Calculated properties

Compound  Case  Method  Shortest adsorbate-to-substrate N–Ru bond distance [Å]  d(N–H) in the adsorbate [Å]
NH2 adsorbed on Ru(0001) precovered with 5.9 Cl per nm²  1.02 nm² cell  rev-vdW-DF2  2.06  1.02